{"formula": "C6H12N2O4Sn", "sg": "C2/c", "xc": "HISS+SOC", "remark": "doubtful", "harmonic average of the effective mass of holes over crystal directions [m₀]": 6.256}
{"formula": "TlI-type SnS", "observed": "SnS (orthorhombic, Pnma): hole mass = 0.95 m_e (density-of-states)", "xc": "optB88-vdW", "harmonic average of the effective mass of holes over crystal directions [m₀]": 0.143}
{"formula": "Sr2Ca4SeTe5", "sg": "C2/m", "xc": "GGA-PBEsol", "harmonic average of the effective mass of holes over crystal directions [m₀]": 0.324}
{"formula": "OsC4O4", "sg": "Ibam", "xc": "r2SCAN+rVV10", "harmonic average of the effective mass of holes over crystal directions [m₀]": 2.165}
{"formula": "ordered MoS0.5Se0.5Te", "sg": "R3m", "xc": "GAM", "harmonic average of the effective mass of holes over crystal directions [m₀]": 1.091}
{"formula": "AsAl4B3N8", "sg": "P3m1", "xc": "r2SCAN+D3(BJ)", "harmonic average of the effective mass of holes over crystal directions [m₀]": 3.529}
{"formula": "C28H30O2S2", "sg": "P-1", "case": "at 1.5 GPa", "xc": "r2SCAN+D3(BJ)", "harmonic average of the effective mass of holes over crystal directions [m₀]": 1.738}
{"formula": "C7Cl9N", "sg": "Fdd2", "xc": "rVV10", "remark": "doubtful", "harmonic average of the effective mass of holes over crystal directions [m₀]": 2.822}
{"formula": "β-TaNO", "sg": "P21/c", "case": "at 10 GPa", "xc": "r²SCAN", "remark": "doubtful", "harmonic average of the effective mass of holes over crystal directions [m₀]": 1.293}
{"formula": "AuGaCl4", "sg": "I-4", "xc": "WC", "harmonic average of the effective mass of holes over crystal directions [m₀]": 3.539}
{"formula": "Pb3ZrTi2O9", "sg": "Pm", "case": "+0.8% [001] uniaxial strain", "xc": "r²SCAN", "remark": "doubtful", "harmonic average of the effective mass of holes over crystal directions [m₀]": 0.564}
{"formula": "monoclinic InNbO4", "case": "+1.5% [010] uniaxial strain", "xc": "GGA-PBEsol", "remark": "doubtful", "harmonic average of the effective mass of holes over crystal directions [m₀]": 1.999}